DFT results

* HfO2(-111) (monoclinic, hydroxylated, terminal OH 2.3/nm², bridging OH 2.3/nm²), band of the Ru-O stretch of OH bonded to Hf and Ru (mixed with the bend of OH bonded to Hf and Ru; one mode per cell) at the reacting site after the step O-H* + Ru(EtCp)(dmpd) → O-Ru(EtCp)* + Hdmpd (dmpd = 2,4-dimethylpentadienyl), 1.3 nm² supercell: r²SCAN+rVV10 (remark: the product may have lower forms; less sure, as it couples to atoms that were held) contribution of the assigned motion to the band 57 %
* amorphous Ga2O3, O atom (of a hydroxyl; neighbours Ga at 1.85 Å (which has 5 O), Ga at 2.01 Å (6 O); H at 1.003 Å; 1.0 Å from the defect) at interstitial H (charge -1; as a hydroxyl; nearest metals Ga at 2.4 Å, Ga at 2.5 Å, Ga at 2.7 Å, Ga at 3.3 Å and Ga at 3.3 Å): LAK on r²SCAN geometries (remark: such values missed their lab check; a learned potential made the glass; metals trap two of the electrons; includes a lasting rearrangement of the glass; the sign means little, as η is near 1) ¹⁷O C_Q 5.16 MHz, ηQ 0.99
* clean GaAs(001)-β2(2×4), reaction CBr4(g) → CBr3* + Br* (dissociative adsorption) at the two atoms of one dimer (bare As and bare As), first-layer dimer, supercell area 2.55 nm²: r²SCAN+rVV10 d(C-As) of the new bond, product 2.00 Å, d(Br-As) of the new bond, product 2.57 Å
* clean Al(110) surface after addition of 26.7 F/nm², recoil ejection of F from the surface, outermost surface F, 2-fold coordinated to Al, one run after a 9.202 eV kick straight out along the normal, lateral cell area 0.90 nm², 0 K: r²SCAN molecular dynamics force on F at 5.72 fs (positive back toward the surface) 4.13 eV/Å, force on F at 12.21 fs (positive back toward the surface) 3.94 eV/Å, force on F at 18.61 fs (positive back toward the surface) 2.97 eV/Å, force on F at 27.78 fs (positive back toward the surface) 1.80 eV/Å, force on F at 38.74 fs (positive back toward the surface) 1.03 eV/Å, force on F at 49.13 fs (positive back toward the surface) 0.55 eV/Å
* sapphire (Al2O3), oxygen-site carbon next to aluminum-site hafnium (CO–HfAl), charge 0, C1 symmetry, local vibrational mode: the only one: r2SCAN (remark: its lab check passed, but had no case like this) Δω_harm (¹²C→¹³C at defect C) -27.7 cm⁻¹
* wurtzite AlN (P63mc), W on Al's site, charge 0, spin 3/2, about Cs symmetry, nucleus: Al with 4 N at 1.86 to 1.90 Å, 3.31 Å from the atom with the most spin, mean of 2 alike: r²SCAN on HSE06 geometries (remark: the ground state is unsure) aluminum-27 nuclear quadrupole coupling eQV_zz/h 2.28 MHz, Voronoi spin population of the atom 0.013 electrons
* amorphous SiO2 surface with 4.1 OH groups per nm², band of the O-H stretch of hydrogen-bonded OH bonded to Si (the highest in wavenumber of 3 such; one mode per cell) at the reacting site before the step O-H* + (O)2Hf(NEtMe)2* → (O)3Hf(NEtMe)* + HNEtMe (earlier: Hf(NEtMe)4 binds at O-H and loses NEtMe as HNEtMe, then the grafted group loses NEtMe as HNEtMe to another O-H), 1.5 nm² supercell: PBEsol (remark: not checked against measurements; one small patch, and a learned potential made the glass) IR band intensity per simulation cell (electric field along the surface normal) 4.9 km/mol
* Ge (Fd-3m), N substituting for Ge at the (111) coherent twin boundary, defect charge 0, associated charge carrier included, high-doping limit: PBEsol on rescaled r²SCAN geometries (VASP) (remark: not checked against measurements) E_seg at the site nearest the fault plane, negative for binding -0.031 eV, segregation energy at the lowest-energy site near the fault (negative = bound) -0.055 eV
* substitutional zinc (Zn_Al) near the interface in an amorphous Al2O3-on-InGaZnO4 stack, both layers amorphous, distance to interface 2 = 2.0 Å, in a-Al2O3, O coordination number 4: TASK (remark: one site in one model; a metastable level in HSE06; the glass itself may hold the carrier; the same calculation in HSE06 missed its lab check) (0/-1) charge transition level above the VBM of amorphous InGaZnO4 0.25 eV
* Nb (Im-3m), fully relaxed (110)[1-10] shear deformation: r2SCAN (remark: past the first instability in r2SCAN) Cauchy shear stress τ under 7% shear deformation 3.32 GPa, Cauchy shear stress τ under 10.5% shear deformation 5.16 GPa, Cauchy shear stress τ under 14% shear deformation 7.12 GPa, Cauchy shear stress τ under 17.5% shear deformation 8.59 GPa, Cauchy shear stress τ under 19.2% shear deformation 9.04 GPa, Cauchy shear stress τ under 21% shear deformation 9.15 GPa
* the reaction Ru(chd)(CO)3* → Ru(cyclo[CH2CHCHCHCHCH])(CO)3* + H* on Ru/Si-terminated CsCl-type RuSi(110), chd: 1,3-cyclohexadiene: harmonic transition-state theory on RPBE//rev-vdW-DF2 (remark: the barrier may be too low, as DFT didn't follow the whole path; the barrier may be far too high, as the path may not begin at the reactant's lowest pose) reactive sticking coefficient at 300 °C (log10) -15.7
* freestanding (110)-oriented film of rocksalt GaN (Fm-3m, 10 cation layers thick), 2 by 2 cell, each surface having taken up 5 H2O for every 50 Å²: LDA on r²SCAN+rVV10 geometries (remark: the same calculation in r2SCAN+rVV10 missed its lab check; the bare film is only metastable) total-energy change on adsorption per H2O added to the pristine slab (negative if stabilizing) -3.001 eV
* hydroxylated w-ZnO(10-10), 3.0 OH_t + 3.0 OH_b + 3.0 H2O per nm², surface O atom (bonded to Zn, and to Si of the adsorbate; accepting 2 H bonds from O; 0.1 Å above the adsorbate-free surface's top heavy atom) beside the adsorbed product of the step O-H* + SiH2Cl2 → O-SiH2Cl* + HCl, surface coverage 0.75 nm⁻²: r²SCAN+rVV10 (remark: the product may have lower forms) d(O–Zn) 1.95 Å, oxygen–silicon bond distance to the adsorbate 1.61 Å, closest H···acceptor contact distance in hydrogen bonds received from O–H groups 1.79 Å
* Rh (Fm-3m), pair of substitutional manganese (replacing rhodium) and interstitial oxygen atoms, separated by 3.18 Å, 2 host atoms adjacent to both, 4 Rh around O, 108-site supercell: r2SCAN local magnetic moment on Mn 3.77 Bohr magnetons, local magnetic moment on O 0.00 Bohr magnetons
* (111) surface of iridium with 25% of its fcc hollows occupied by oxygen in a 2×2 superstructure, C atom (in C4H11NSi; bonded to 3 H and C; one of 2 alike) of reacted SiH3(NEt2) (split into C4H11NSi (on Ir and O), OH (with O from the slab, with no bond to the surface) and H (on Ir)), surface coverage 0.98 nm⁻²: r²SCAN+rVV10 (remark: other products may be lower) d(C–H) 1.09 Å, C-C bond distance 1.52 Å, height h above the top non-H atom of the adsorbate-free slab 3.3 Å
* Si(100)-(2×1), with one Cl on each dimer atom, etch step Cl(g) → Cl (on the site's own Si), with the surface's Ge-Si parted (the first reaction of Cl• near the Si-Si back bond of (*Ge)(*Si)SiCl2; once the site has reacted with 1 Cl2; Ge in place of one of the site's Si neighbours), 1.18 nm² cell: transition-state theory on HSE06-D3(BJ)//r²SCAN+rVV10 with a ωB97M-V cluster correction (remark: r2SCAN+rVV10 missed its lab check on barriers; another bond may react more easily; includes the strain of a crowded layer; its electronic state is in doubt; semilocal DFT tends to lower or remove radicals' barriers; without the halogen atom's spin-orbit coupling) log10 reaction rate (s⁻¹ per free site, from gas, 1 Torr, 600 °C) 4.8